Computed values

formula & space group & case & theory & result \\
\hline
SrSiSb & #146 & - & r²SCAN & calculated band gap 0.00 eV \\
AgCuPdSn & #216 & constrained to the AgCuNiSn lattice & DFT-LDA & density of states within about 0.2 eV of the Fermi level 0.297 states/eV per atom; mean Fermi velocity 11.02 10⁵ m/s \\